Formula; Space group; System; Theory; Result
Co; Fm-3m; Sn substituting for Co, 1 in 27; SevenNet-l3i5 (machine-learned potential); substitution energy 0.50 eV
CoCuAl; F-43m; -; DFT (PBE); formation energy 0.23 eV/atom